Ta2CoAl3 in R-3m
functional: EAM (force field)
remark: doubtful: it relaxed to a cell whose proportions differ from the given one's by over 8%
shear modulus (Hill average): 36.53 GPa
Young's modulus (Hill average): 99.96 GPa
elastic constant C11: 169.3 GPa
elastic constant C12: 99.46 GPa
elastic constant C13: 100.8 GPa
elastic constant C33: 201.1 GPa

Au2HgPbTe4 in I-42m
functional: MACE-MPA-0 (machine-learned potential)
shear modulus (Hill average): 6.64 GPa
Young's modulus (Hill average): 18.69 GPa
elastic constant C11: 38.94 GPa
elastic constant C12: 30.78 GPa
elastic constant C13: 31.35 GPa
elastic constant C33: 40.90 GPa

ZrNi2Ge in P63/mmc
functional: MACE-MPA-0 (machine-learned potential)
shear modulus (Hill average): 81.56 GPa
Young's modulus (Hill average): 210.8 GPa
elastic constant C11: 286.6 GPa
elastic constant C12: 143.7 GPa
elastic constant C13: 89.77 GPa
elastic constant C33: 304.2 GPa

ordered Sr1.5Ca0.5Pt3Zn in R3m
functional: PET-MAD-S 1.6 (machine-learned potential)
shear modulus (Hill average): 49.33 GPa
Young's modulus (Hill average): 128.2 GPa
highest zone-centre vibration of the computed cell: 225.6 cm⁻¹
energy of mixing from Ca2Pt3Zn and Sr2Pt3Zn in the R-3m structure: 5.318 meV/atom
Poisson's ratio (Hill average): 0.300
longitudinal speed of sound in a polycrystal: 3.902 km/s

LiAlS2 in I-42d
functional: PET-OMat-S (machine-learned potential)
shear modulus (Hill average): 24.07 GPa
Young's modulus (Hill average): 61.42 GPa
elastic constant C11: 67.96 GPa
elastic constant C12: 28.88 GPa
elastic constant C13: 38.34 GPa
elastic constant C33: 64.97 GPa

GaVO4 in I41/a
functional: PET-MAD-S 1.6 (machine-learned potential)
shear modulus (Hill average): 30.57 GPa
Young's modulus (Hill average): 76.11 GPa
elastic constant C11: 181.1 GPa
elastic constant C12: 108.9 GPa
elastic constant C13: 33.17 GPa
elastic constant C33: 19.83 GPa

CaSnTe2 in P4/mmm
functional: LDA
shear modulus (Hill average): 26.51 GPa
Young's modulus (Hill average): 67.49 GPa
elastic constant C11: 86.36 GPa
elastic constant C12: 50.99 GPa
elastic constant C13: 9.75 GPa

Sc9Hf2Zr in Immm
functional: MACE-MPA-0 (machine-learned potential)
shear modulus (Hill average): 36.29 GPa
Young's modulus (Hill average): 89.62 GPa
highest zone-centre vibration of the computed cell: 198.4 cm⁻¹
energy of mixing from Sc3Zr and Sc3Hf in the I4/mmm structure: 0.363 meV/atom
Poisson's ratio (Hill average): 0.235
longitudinal speed of sound in a polycrystal: 4.574 km/s

RbScZnBr4Cl2 in C2
functional: SevenNet-l3i5+D3(BJ) (machine-learned potential)
shear modulus (Hill average): 6.39 GPa
Young's modulus (Hill average): 17.11 GPa
highest zone-centre vibration of the computed cell: 283.0 cm⁻¹
energy of mixing from RbScZnBr6 and RbScZnCl6 in the P312 structure: -1.225 meV/atom
Poisson's ratio (Hill average): 0.340
longitudinal speed of sound in a polycrystal: 2.772 km/s

BaPdAg2 in R-3m
functional: PET-MAD-S 1.6 (machine-learned potential)
shear modulus (Hill average): 18.58 GPa
Young's modulus (Hill average): 49.60 GPa
elastic constant C11: 115.5 GPa
elastic constant C12: 50.93 GPa
elastic constant C13: 15.21 GPa
elastic constant C33: 77.55 GPa

LiAgLuBiTe4 in P2/m
functional: PET-MAD-S 1.6 (machine-learned potential)
shear modulus (Hill average): 17.78 GPa
Young's modulus (Hill average): 46.54 GPa
highest zone-centre vibration of the computed cell: 168.2 cm⁻¹
Poisson's ratio (Hill average): 0.309
longitudinal speed of sound in a polycrystal: 2.980 km/s
transverse speed of sound in a polycrystal: 1.567 km/s

YMoN3 in P21/m
functional: PBEsol
shear modulus (Hill average): 45.42 GPa
Young's modulus (Hill average): 122.4 GPa
Poisson's ratio (Hill average): 0.347
longitudinal speed of sound in a polycrystal: 6.232 km/s
transverse speed of sound in a polycrystal: 3.017 km/s
elastic Debye temperature: 408.4 K

NaPd2 in Fd-3m
functional: PET-MAD-S 1.6 (machine-learned potential)
shear modulus (Hill average): 40.00 GPa
Young's modulus (Hill average): 104.3 GPa
elastic constant C11: 129.5 GPa
elastic constant C12: 67.86 GPa
elastic constant C44: 47.61 GPa
Poisson's ratio (Hill average): 0.303

MgY3N in Pm-3m
functional: PET-OMAD-S (machine-learned potential)
shear modulus (Hill average): 50.68 GPa
Young's modulus (Hill average): 124.2 GPa
elastic constant C11: 132.4 GPa
elastic constant C12: 46.97 GPa
elastic constant C44: 56.78 GPa
Poisson's ratio (Hill average): 0.226

Br4I3Cl in Imm2
functional: LDA
shear modulus (Hill average): 8.29 GPa
Young's modulus (Hill average): 21.32 GPa
highest zone-centre vibration of the computed cell: 216.2 cm⁻¹
energy of mixing from BrCl and BrI in the Cmcm structure: -7.569 meV/atom
Poisson's ratio (Hill average): 0.285

RuNiCuAl3 in Amm2
functional: MACE-MPA-0 (machine-learned potential)
shear modulus (Hill average): 61.11 GPa
Young's modulus (Hill average): 160.9 GPa
Poisson's ratio (Hill average): 0.317
longitudinal speed of sound in a polycrystal: 5.999 km/s
transverse speed of sound in a polycrystal: 3.108 km/s
elastic Debye temperature: 437.1 K

Nb8Ta3W in C2/m
functional: SevenNet-l3i5 (machine-learned potential)
shear modulus (Hill average): 21.52 GPa
Young's modulus (Hill average): 62.24 GPa
highest zone-centre vibration of the computed cell: 208.7 cm⁻¹
energy of mixing from Nb2W and Nb2Ta in the I4/mmm structure: 7.457 meV/atom
Poisson's ratio (Hill average): 0.446
longitudinal speed of sound in a polycrystal: 4.449 km/s

In2B2AsSb3 in Pmm2
functional: PET-OMAD-S (machine-learned potential)
shear modulus (Hill average): 26.96 GPa
Young's modulus (Hill average): 71.19 GPa
Poisson's ratio (Hill average): 0.320
Vickers hardness (empirical estimate): 4.071 GPa
longitudinal speed of sound in a polycrystal: 4.111 km/s
transverse speed of sound in a polycrystal: 2.114 km/s

Mg2ZnCd3Se4Te2 in P1
functional: PET-OMAD-S (machine-learned potential)
shear modulus (Hill average): 14.41 GPa
Young's modulus (Hill average): 39.14 GPa
highest zone-centre vibration of the computed cell: 279.9 cm⁻¹
energy of mixing from MgZn2Se2Te and MgCd2Se2Te in the Cm structure: 0.966 meV/atom
Poisson's ratio (Hill average): 0.358
longitudinal speed of sound in a polycrystal: 3.621 km/s

LuInTe2 in R3m
functional: PBEsol
shear modulus (Hill average): 20.33 GPa
Young's modulus (Hill average): 50.73 GPa
elastic constant C11: 53.14 GPa
elastic constant C12: 17.96 GPa
elastic constant C13: 23.09 GPa
elastic constant C33: 71.62 GPa

MgLaMn2Al in I-4m2
functional: PET-OMat-S (machine-learned potential)
remark: doubtful: it relaxed to a cell whose proportions differ from the given one's by over 8%
shear modulus (Hill average): 26.76 GPa
Young's modulus (Hill average): 68.92 GPa
elastic constant C11: 81.26 GPa
elastic constant C12: 46.83 GPa
elastic constant C13: 37.33 GPa
elastic constant C33: 82.71 GPa

ZrTi2Ru3 in P4/mmm
functional: PET-MAD-S 1.6 (machine-learned potential)
shear modulus (Hill average): 75.91 GPa
Young's modulus (Hill average): 193.9 GPa
elastic constant C11: 316.2 GPa
elastic constant C12: 53.61 GPa
elastic constant C13: 67.70 GPa
elastic constant C33: 296.6 GPa

scheelite-type YVO4 in I41/a
functional: PBEsol
shear modulus (Hill average): 60.86 GPa
Young's modulus (Hill average): 161.4 GPa
elastic constant C11: 251.3 GPa
elastic constant C12: 127.7 GPa
elastic constant C13: 104.2 GPa
elastic constant C33: 221.3 GPa
experiment: YVO4 (I41/amd): Young's modulus = 133 GPa

CuAgZnTiS4 in I-4
functional: PET-OMAD-S (machine-learned potential)
shear modulus (Hill average): 20.03 GPa
Young's modulus (Hill average): 55.32 GPa
elastic constant C11: 98.55 GPa
elastic constant C12: 71.34 GPa
elastic constant C13: 67.55 GPa
elastic constant C33: 89.93 GPa